Calculated properties

- CoIr5Cu2Al6 (Pm): PBEsol V/N 14 A^3/atom
- MoSeTe (Imm2): LDA (remark: doubtful: it includes the strain energy of another functional's geometry) formation enthalpy -0.5 eV atom⁻¹
- Nb₅Ga₄ (P6₃/mcm), indium substitutional on gallium (9-fold site), 1 in 16: rev-vdW-DF2 density of states within about 0.4 eV of the Fermi energy 0.500 states/eV per atom
- Na2Fe2OSe2 (I4/mmm), (100) surface, 8.0 Å film: HSE06 ionisation energy 3.9 eV
- CsLiCu₂Br₄ (I222): MS0 (remark: doubtful: it includes the strain energy of another functional's geometry) formation enthalpy -1.1 eV atom⁻¹
- trirutile ZnTa₂O₆, (001) surface, 4.6 Å film: OFR2 ionisation energy 7.7 eV
- RhCu₂Zn₅ (C2/m), neutral vacant zinc site (next to 4 Cu, 2 Rh and 6 Zn), 32-atom cell: PBEsol density of states within about 0.4 eV of the Fermi energy 0.289 states/eV per atom
- Ca4N2ClI (R-3m): PBEsol electron band mass 0.55 m₀
- FePd₅Au₂ (I4/mmm), chromium substitutional on iron, 1 in 4: PBEsol density of states within about 0.4 eV of the Fermi energy 1.061 states/eV per atom, DOS spin polarization near E_F -15.27 %, maximum atom-resolved spin moment 3.393 μ_B
- HfRh2Zn (Fm-3m), neutral Zn vacancy, 32-atom cell, from the pure elements: PBEsol formation enthalpy 2.6 eV
- Mg₂AuIn (P4/mmm), copper substitutional on magnesium, 1 in 16: MS-B86bl density of states within about 0.4 eV of the Fermi energy 0.332 states/eV per atom
- LaYNi₂Ge₄ (Amm2), (110) surface, 5.9 Å film: SevenNet-0 (machine-learned potential) surface energy γ 0.9 J m⁻²
- CsYbI₃ (Pnma), (001) surface, 16.6 Å film: HSE06 (remark: 4f levels left out) theoretical bandgap 4.7 eV
- AuSn₃Te₄ (R3m), neutral carbon at an interstitial site, 32-atom cell: r2SCAN maximum host-atom displacement 1.921 angstrom
- Mg2La (P63/mmc), Cd substituting for Mg (site 1 of 2), 1 in 24: r2SCAN-L (remark: doubtful: it includes the strain energy of another functional's geometry) substitutional energy -0.4 eV
- MnFe2CoPt2 (P4mm), (110) surface, 7.4 Å film: rMS-RPBEl (remark: doubtful) total magnetic moment per atom 1.6 μB per atom
- Cu2MoCl6, sheet: HISS ionisation energy 7.5 eV
- Cs2NbSBr5 (I4mm), neutral Cs vacancy, 36-atom cell, from the pure elements: r2SCAN+D3(BJ)-ATM formation enthalpy 5.4 eV
- SiO₂ (C2/c), vanadium substitutional on silicon (site 1 of 2), 4.17% V: PBEsol net μ_spin per cell 1 μ_B, maximum atom-resolved spin moment 0.748 μ_B
- Sc₂Rh₄ZnGe (C2/m): LDA (remark: doubtful: the average over energy may be far from the value at the Fermi level itself, and can even change the other way) density of states within about 0.4 eV of the Fermi energy 0.270 states/eV per atom
- Mo2S3Te (C2/m), sheet, 1 layer: r2SCAN+D3(BJ) electron band mass 0.56 m₀
- Pt₃NiAl₂ (C2/m), iridium substitutional on platinum (next to 6 Al, 2 Ni and 4 Pt), 1 in 18: SOGGA substitutional energy 0.6 eV
- La₃RhAl₃Ge₂ (P31m): r2SCAN+SOC density of states within about 0.4 eV of the Fermi energy 0.389 states/eV per atom
- La₄Ni₃O₈ (Fmmm), chlorine substitutional on oxygen (site 1 of 3), 1 in 16: HISS maximum atom-resolved spin moment 0.911 μ_B